* Li2AuSn (F-43m, #216), r2SCAN structure: LAK + Boltzmann transport with a constant mean free path (remark: not checked against measurements) transverse orbital magnetoresistance ratio averaged over three axes for field times mean free path of 100 T nm 0.65 %, transverse orbital magnetoresistance ratio averaged over three axes for field times mean free path of 1000 T nm 22 %, orbital Δρ∥/ρ0 averaged over three axes at Bℓ = 100 T·nm 0.65 %, orbital Δρ∥/ρ0 averaged over three axes at Bℓ = 1000 T·nm 18 %
* LaCoGe3 (I4mm, #107), r2SCAN structure: LAK + Boltzmann transport with a constant mean free path (remark: not checked against measurements) transverse orbital magnetoresistance ratio averaged over three axes for field times mean free path of 100 T nm 0.66 %, transverse orbital magnetoresistance ratio averaged over three axes for field times mean free path of 1000 T nm 29 %, orbital Δρ∥/ρ0 averaged over three axes at Bℓ = 100 T·nm 0.23 %, orbital Δρ∥/ρ0 averaged over three axes at Bℓ = 1000 T·nm 8.5 %
* C14 YOs2, r2SCAN structure: PBEsol + Boltzmann transport with a constant mean free path (remark: not checked against measurements) transverse orbital magnetoresistance ratio averaged over three axes for field times mean free path of 100 T nm 1.6 %, transverse orbital magnetoresistance ratio averaged over three axes for field times mean free path of 1000 T nm 48 %, orbital Δρ∥/ρ0 averaged over three axes at Bℓ = 100 T·nm 0.59 %, orbital Δρ∥/ρ0 averaged over three axes at Bℓ = 1000 T·nm 13 %
* LuOs2Si2 (I4/mmm, #139), r2SCAN structure: LAK + Boltzmann transport with a constant mean free path (remark: not checked against measurements) transverse orbital magnetoresistance ratio averaged over three axes for field times mean free path of 100 T nm 0.71 %, transverse orbital magnetoresistance ratio averaged over three axes for field times mean free path of 1000 T nm 21 %, orbital Δρ∥/ρ0 averaged over three axes at Bℓ = 100 T·nm 0.30 %, orbital Δρ∥/ρ0 averaged over three axes at Bℓ = 1000 T·nm 8.9 %
* Mg2Ni3Si (R-3m), r2SCAN structure: r2SCAN + Boltzmann transport with a constant mean free path (remark: not checked against measurements) transverse orbital magnetoresistance ratio averaged over three axes for field times mean free path of 100 T nm 2.2 %, transverse orbital magnetoresistance ratio averaged over three axes for field times mean free path of 1000 T nm 70 %, orbital Δρ∥/ρ0 averaged over three axes at Bℓ = 100 T·nm 1.2 %, orbital Δρ∥/ρ0 averaged over three axes at Bℓ = 1000 T·nm 33 %
* PdBi (P21/c), r2SCAN structure, axes a < c < b: HSE06 + Boltzmann transport with a constant mean free path (remark: not checked against measurements) transverse orbital magnetoresistance ratio averaged over three axes for field times mean free path of 100 T nm 3.5 %, transverse orbital magnetoresistance ratio averaged over three axes for field times mean free path of 1000 T nm 62 %, orbital Δρ∥/ρ0 averaged over three axes at Bℓ = 100 T·nm 2.0 %, orbital Δρ∥/ρ0 averaged over three axes at Bℓ = 1000 T·nm 33 %
* Tl (Im-3m), r2SCAN structure: r2SCAN + Boltzmann transport with a constant mean free path (remark: not checked against measurements; the lattice has imaginary phonons at 295 K in one or more functionals) transverse orbital magnetoresistance ratio averaged over three axes for field times mean free path of 100 T nm 0.83 %, transverse orbital magnetoresistance ratio averaged over three axes for field times mean free path of 1000 T nm 20 %, orbital Δρ∥/ρ0 averaged over three axes at Bℓ = 100 T·nm 0.68 %, orbital Δρ∥/ρ0 averaged over three axes at Bℓ = 1000 T·nm 10 %
* ZrGa2 (Cmmm, #65), r2SCAN structure, axes a < c < b: LAK + Boltzmann transport with a constant mean free path (remark: not checked against measurements) transverse orbital magnetoresistance ratio averaged over three axes for field times mean free path of 100 T nm 2.2 %, transverse orbital magnetoresistance ratio averaged over three axes for field times mean free path of 1000 T nm 54 %, orbital Δρ∥/ρ0 averaged over three axes at Bℓ = 100 T·nm 0.93 %, orbital Δρ∥/ρ0 averaged over three axes at Bℓ = 1000 T·nm 18 %